dried a-SiO2 with strained, exposed Si atoms and 1.4 free OH groups per nm², C atom (in C5HF6O2; bonded to 3 F and C; C-F 1.33 to 1.35 Å, C-C 1.52 Å) of reacted hexafluoroacetylacetone (enol) (split into C5HF6O2 (on Si) and H (on O)), surface coverage 0.69 nm⁻²; r²SCAN ΔSCF on r²SCAN+rVV10 geometries (remark: its lab check passed, but had no case like this; one small patch, and a learned potential made the glass; the surface is metastable, as it has a lower form; other products may be lower); C 1s BE (vs. E_vac of the adsorbate-free surface, one-point calibration to experiment): 298.45 eV
the reaction cyclo[CH2CH2CH2CH2CH2CH2CH2CH2]* → cyclo[CH2CH2CH2CH2CH2CH2CH2CH]* + H* on Ru(0001); harmonic transition-state theory on RPBE//rev-vdW-DF2 (remark: the reactant is unbound in this method, so this means little); log10 of the rate constant of the forward reaction in s⁻¹ at 200 °C: 4.0; log10 of the rate constant of the forward reaction in s⁻¹ at 300 °C: 5.5; log10 of the rate constant of the forward reaction in s⁻¹ at 400 °C: 6.6
amorphous phase of In-Ga-Zn-O with 3:1:1 cation stoichiometry, O atom (bonded to 4 In at 2.11 to 2.40 Å), undefected host, quenched structure no. 3; LAK on r²SCAN geometries (remark: such values missed their lab check; a learned potential made the glass); ¹⁷O C_Q: 2.79 MHz
underdense amorphous InGaZnO4 of density 5.53 g/cm³, O atom (bonded to 1 In and 2 Ga; 3.28 Å from the defect) at an O vacancy (charge +2; the missing O was bonded to 2 In and 2 Zn; nearest metals In at 2.0 Å, Zn at 2.5 Å, In at 2.6 Å, Zn at 3.1 Å and Zn at 3.3 Å); r2SCAN (remark: not checked against measurements; a learned potential made the glass; includes a lasting rearrangement of the glass; without the cell's charged background, about 0.2 eV higher per unit of positive charge; with the core hole its sign may differ); O 1s BE shift (initial state only) vs. mean O BE of the defect-free film: 0.36 eV; initial-state ΔBE(O 1s) vs. the same atom without the defect: -0.16 eV
bare anatase TiO2(101), etch step SF6(g) → F (on 1 Ti) + SF5 (on 1 O) (SF6 breaking its S-F bond), 1.16 nm² cell; transition-state theory on HSE06-D3(BJ)//r²SCAN+rVV10 (remark: not checked against measurements); common logarithm of the reaction frequency per free site in s⁻¹ at 25 °C, gas supplied at 1 Torr: -38.0; common logarithm of the reaction frequency per free site in s⁻¹ at 250 °C, gas supplied at 1 Torr: -20.5; common logarithm of the reaction frequency per free site in s⁻¹ at 600 °C, gas supplied at 1 Torr: -10.9; log10 of the rate constant (s⁻¹) from the adsorbed state at 25 °C: -32.5; log10 of the rate constant (s⁻¹) from the adsorbed state at 250 °C: -13.1; log10 of the rate constant (s⁻¹) from the adsorbed state at 600 °C: -2.7
bare (111) face of copper, reaction [C4H10O3P]* + MoO2Cl2 → Cl* + [C4H10O3P]MoO2Cl* at a full inhibitor layer of butylphosphonic acid (bound by BuPO3H2 → PC4H10O3* + ½ H2; 5.4 per nm²), 1.48 nm² surface unit cell, gas-phase pressure of 10 Pa; transition-state theory on rev-vdW-DF2//r²SCAN+rVV10 (remark: not checked against measurements; a higher saddle may lie on the way; from a constrained structure, not a true saddle; the top may be a constrained point on the way into the layer; with estimated vibrations); activation energy of the reaction from the adsorbed state, from the local Arrhenius slope at 400 °C: 1.68 eV; log10 of the rate constant from the adsorbed state in s⁻¹ at 400 °C: 0.4; log10 of the one-way (forward) rate per site in s⁻¹ at 400 °C, with no reverse reaction: -10.7
gas-phase reaction MoF6 + cyclo[NHSiH2NHSiH2] → Mo(NHSiH2NHSiH2F)F5, second reactant: a molecular model of a silazane ring of two Si; surface modeled: silicon nitride; transition-state theory with Eckart tunneling on ωB97M-V//ωB97X-D3(BJ) (remark: not checked against measurements; a structure keeps a stray imaginary mode; overstated, as the saddle lies below the reactants); log10 of the per-collision reaction probability at 100 °C in the high-pressure limit: -3.6; log10 of the per-collision reaction probability at 200 °C in the high-pressure limit: -4.1; log10 of the per-collision reaction probability at 300 °C in the high-pressure limit: -4.4; log10 of the per-collision reaction probability at 400 °C in the high-pressure limit: -4.6
isolated Pt adatom on Ag(111); RPBE (remark: the same calculation in r2SCAN+rVV10 missed its lab check on metal adatoms); E_ads (vs. isolated atom, negative = bound): -3.191 eV
gas-phase reaction Al(N(CH3)2)2(iPr-amd) → Al(CH3CH(CH2)NC(CH3)NCH(CH3)CH3)(N(CH3)2) + HN(CH3)2, iPr-amd: N,N'-diisopropylacetamidinate; ωB97M(2)//PBE0-D3(BJ) (remark: not checked against measurements); molar reaction enthalpy at 298 K: 210.1 kJ mol⁻¹
Ag atom dissolved interstitially in amorphous As2Se3, charge state 0, averaged over the lowest-energy site in each cell; r2SCAN (remark: this method missed its lab check; a learned potential made the glass; charge or spin leaves the guest in some cells; the guest binds to a flaw of the glass in some cells); nearest-neighbor distance of Ag: 2.58 Å
wurtzite-type AlN with lanthanum substituted on 33.3% of the cation sites, (0001)-oriented film at +1% biaxial strain, single Al32La16N48 special quasirandom structure; PBEsol (remark: not checked against measurements); piezoelectrically stiffened longitudinal sound velocity along the c axis: 6.89 km s⁻¹
single gas-phase pair of neutral H and C atoms, lowest unrestricted SCF solution located; scalar-relativistic r²SCAN; spin-squared expectation value ⟨S²⟩ at 0.05 Å: 3.76; spin-squared expectation value ⟨S²⟩ at 0.07 Å: 3.76; spin-squared expectation value ⟨S²⟩ at 0.1 Å: 3.76; spin-squared expectation value ⟨S²⟩ at 0.125 Å: 3.76; spin-squared expectation value ⟨S²⟩ at 0.15 Å: 3.76; spin-squared expectation value ⟨S²⟩ at 0.2 Å: 3.75
Mo(110) surface carrying 10.7 adsorbed nitrogen atoms per nm², with no termination before adsorption, reaction NH3(g) → N(surface) + 3/2 H2(g), 0.84 nm^2 surface supercell; RPBE//r²SCAN+rVV10 (remark: r2SCAN+rVV10 missed its lab check; a rebuilt layer, which a real surface needn't reach); integral reaction energy at this coverage, averaged from zero coverage: -0.22 eV
bilayer of H-WSTe (Te-W-S from the bottom) on MoSe2 midway between AbA BaB and AbA CbC stacking, site order bottom to top, uppercase = anion, coherently strained layers; rev-vdW-DF2 (remark: not checked against measurements; sensitive to the choice of valence shells); stacking energy relative to AbA BaB: 35.16 meV per unit cell; interlayer distance between facing atomic planes: 3.502 Å
gas-phase reaction Al(CH3CH(CH3)O)(CH3)2 + cyclo[OSiH2OSiH2OSiH2OSiH2] → Al(OSiH2OSiH2OSiH2OSiH2CH3)(CH3CH(CH3)O)(CH3), second reactant: a molecular model of a siloxane ring of four Si; surface modeled: silica; ωB97X-D3(BJ) (remark: the new group bends back onto the metal, which a surface may not allow); partial charge on the product's aluminum atom (Hirshfeld scheme): 0.52 e; Hirshfeld charge of the reaction-site Si atom in the product: 0.45 e
polar orthorhombic (Pca21) Hf0.5Zr0.5O2 with C on 3.12% of the cation sites, stress-free, one quasi-random Zr16Hf15CO64 cell, uniform polarization reversal with the polar and spacer layers swapping roles; PBEsol (remark: not checked against measurements); energy barrier for polarization reversal: 77.9 meV per formula unit; energy of the switched state relative to the initial state, with the dopant sites unchanged: 55.7 meV per formula unit; spontaneous polarisation along c, taken as half the switched charge: 47.7 μC/cm2
amorphous phase of In-Ga-Zn-O with 4:2:3 cation stoichiometry, O atom (bonded to 2 In and 1 Ga; 3.27 Å from the defect) at an O vacancy (charge 0; the missing O was bonded to 2 In and 1 Ga; nearest metals Ga at 1.4 Å, In at 1.8 Å, In at 2.3 Å, Zn at 2.7 Å and Zn at 3.4 Å); r2SCAN (remark: such values missed their lab check; a learned potential made the glass); ¹⁷O C_Q: 5.34 MHz; EFG asymmetry parameter η: 0.30
wurtzite-type ZnO with magnesium substituted on 4.17% of the cation sites, relaxed lattice parameters and positions (zero stress), one Zn46Mg2O48 SQS, no configurational averaging; PBEsol (remark: not checked against measurements); a: 3.231 Å; lattice constant c: 5.210 Å
a free-standing (010) film of 6 cation layers cut from polar orthorhombic (Pca21) ZrO2, polar axis c, with 1 HF taken up on each face per 27 Å² cell; one-shot HSE06 on r²SCAN+rVV10 orbitals and geometries (remark: not checked against measurements; sensitive to the arrangement of H); shift in bulk-based ionization potential from the bare-slab value (averaged over both surfaces): 0.55 eV
the gas-phase reaction GaH2(NHtBu) → GaH2 + NHtBu; CCSD(T)//PBE0-D3(BJ) (remark: not checked against measurements); bond dissociation enthalpy, ΔH_298: 375.2 kJ mol⁻¹
amorphous Al2O3 with 7.2 OH per 100 Å² of surface, iodoethane adsorbed, simulation cell cross-section 1.11 nm²; HSE06-D3(BJ)//r²SCAN+rVV10 (remark: not checked against measurements; one patch of a glass that a learned potential made; the slab has a lower form); ΔE_ads for the molecularly adsorbed state (negative = stable): -0.77 eV
Si2N2O in Cmc21, O on N's site next to a vacancy of N, charge -2, atom: Si with 2 O at 1.64 to 1.73 Å, 1 N at 1.93 Å and 2 Si at 2.29 to 2.36 Å, 1.6 Å from the defect; r2SCAN (remark: the vacancy's electrons may be shared out unevenly); ground-state partial charge on silicon from Bader analysis: 2.65 e; change in Si Bader charge relative to the perfect crystal: -0.48 e
alpha-germanium(II) selenide, interstitial aluminum (Al_i); DD-RSH-CAM (remark: this charge state isn't settled); Al–Se nearest-neighbour bond length for charge +3: 2.39 Å; Al–Se nearest-neighbour bond length for charge +1: 2.43 Å
gaseous Sn(NMe2)3, name: tris(dimethylamido)tin; PBE0-D3(BJ)//ωB97X-D3(BJ) (remark: not checked against measurements); ionization energy without geometry relaxation: 6.53 eV; adiabatic ionisation potential (AIP): 6.34 eV; electron affinity (vertical): 1.36 eV; adiabatic electron affinity (EA_a): 2.12 eV; vertical detachment energy of the anion: 2.47 eV
zincblende aluminium arsenide, zinc substituting for aluminum (Zn_Al), q = -1; PBEsol; Zn-As bond length (4 nearest As atoms): 2.44 Å; Zn–As stretching force constant for the 4 nearest As neighbors: 4.5 eV/Å²
gas-phase dissociation GaHMeCl → GaHCl + CH3; B2GP-PLYP-D3(BJ)//ωB97X-D3(BJ) (remark: not checked against measurements); bond cleavage energy at 0 K: 3.16 eV
polar orthorhombic (Pca21) HfO2 with Ca on 3.12% of the cation sites and compensating vacancies on 1.56% of the O sites, (001) film at -3% biaxial strain, one quasi-random Hf31CaO63 cell; r2SCAN (remark: not checked against measurements); ⟨ε^S⟩, static relative permittivity: 19.5; ε_zz^S (static, z along the film normal): 21.4; mean optical dielectric constant: 4.68; static dielectric constant along the long a axis at fixed strain: 17.3; κ along b (static, fixed strain): 19.9; static dielectric constant along the polar c axis at fixed strain: 21.4
the aqueous cleavage of the Si-N bond of Si(OSiH3)2(NH2)-NHSiH3 (a cluster model of silicon oxynitride) by HF, 3 further explicit waters, etchant at 1 mol/L, associative path; LC-ωPBE-D3(BJ)/SMD//B3LYP-D4 (remark: this method missed its lab check; probably overstates the barrier, as another protonated group would leave first; ωB97M-V's Si-N barriers are far below those from measured etch rates); activation free energy at 25 °C (largest rise from the reactants or any earlier minimum): 46.4 kJ mol⁻¹; per-bond log10 TST rate (rate in s⁻¹) for 1 M etchant at T = 25 °C: 4.7
tetragonal lead(II) titanate in #99, interstitial tungsten (W_i); DD-RSH-CAM (remark: a lower state may be missing; an unsure finite-size correction; the guest may have taken a host atom's site; this method missed its lab check on levels); luminescence band width at 300 K for capture of an electron by the defect with charge +6: 0.59 eV
atomic O adsorbed on amorphous Si3N4 with 4.3 NH2 and 4.3 NH per nm², coverage of 0.86 nm⁻²; r²SCAN+rVV10 (remark: one small patch, and a learned potential made the glass; the surface is metastable, as it has a lower form; a bond of the surface opens); net charge of the adsorbed species by Bader partitioning: -1.06 e; adsorption-induced vacuum level shift: 0.32 eV; absolute value of the Hirshfeld magnetic moment on the adsorbate: 0.00 μ_B
wurtzite AlN in P63mc, C on N's site next to Ge on Al's site, charge +1, Cs symmetry, atom: the defect's C, with 1 Ge and 3 Al as neighbours; r2SCAN; Einstein wavenumber ν̃_E in the stiffest direction with the remaining atoms held fixed: 760 cm⁻¹; Einstein wavenumber along the intermediate principal axis (all other atoms fixed): 610 cm⁻¹; lowest principal Einstein frequency of the atom with the rest of the lattice held fixed: 537 cm⁻¹
4H-carborundum, nitrogen-hydrogen pair (N_C–H_i), 4H polytype, charge state 0, point group Cs; RPBE at r²SCAN's lattice; average distance between the defect H atom and 2 neighboring Si atoms: 1.682 Å; average distance between the defect N atom and 2 neighboring Si atoms: 1.852 Å